DFT results

| compound | symmetry | system | theory | remark | E<sub>form</sub> (E<sub>F</sub> at midgap) [eV] |
|---|---|---|---|---|---|
| DyNaSe<sub>2</sub> | R-3m | Na vacancy defect, under the most favorable growth conditions for the defect | r2SCAN+rVV10 with HSE06 band edges | further charges may be stable | 0.23 |
| WMoSe4 | Cmm2 | N on Se's site, site 4e at 0 0.38 0.83, in the growth that favours it most | r2SCAN+rVV10 with HSE06 band edges | - | 1.09 |